With r²SCAN+rVV10, we obtain for PrZnSbO (P4/nmm) a bulk modulus of 72 GPa.
With strained cells' stresses (r²SCAN+rVV10), we obtain for MgCd2S3 (Cmc21) a longitudinal modulus, as AMSET was given it of 85 GPa.